DFT results

According to r2SCAN, the yttrium zirconium nitride YZr$_3$N$_4$ [Pm$\bar{3}$m, No. 221] has a theoretical E$_g$ of 0.00 eV. According to HSE06, Li$_2$Mg$_2$TlGaO$_6$ [C2, No. 5] has a theoretical E$_g$ of 3.20 eV. At the HSE06 level, Na2CaHfTe4 [P2/m] shows a theoretical E$_g$ of 0.90 eV. At the HISS level, Zn3CdIn2P2N8 [P1] shows a theoretical E$_g$ of 3.16 eV. At the rVV10 level, Ge$_3$S$_4$Te$_2$ [P$\bar{3}$m1, No. 164] (in the Hf$_3$S$_4$Te$_2$ lattice) shows a theoretical E$_g$ of 0.00 eV. At the PBEsol level, MgGa$_2$GeN$_4$ [I$\bar{4}$2m, No. 121] (-1% strain applied along the [001] axis) shows a theoretical E$_g$ of 2.10 eV. According to HSE06, intermetallic ScZrNi$_2$ [Fm$\bar{3}$m, No. 225] has a theoretical E$_g$ of 0.00 eV. According to r2SCAN, the zirconium palladium antimonide Zr$_2$PdSb$_3$ [P$\bar{4}$m2, No. 115] (+3% (001) biaxial strain) has a theoretical E$_g$ of 0.00 eV. At the WC level, the cesium calcium magnesium phosphide Cs$_2$CaMgP$_2$ [P$\bar{4}$m2, No. 115] shows a theoretical E$_g$ of 1.39 eV. At the HSE06 level, Sr2InO3F [P4/nmm] (on the lattice of Ba2InO3F) shows a theoretical E$_g$ of 3.02 eV. At the HISS level, intermetallic CuAgIn$_4$Sn$_4$ [Amm2, No. 38] shows a theoretical E$_g$ of 0.00 eV. At the HSE12s level, the calcium nickel phosphide Ca$_2$NiP [Amm2, No. 38] shows a theoretical E$_g$ of 0.00 eV.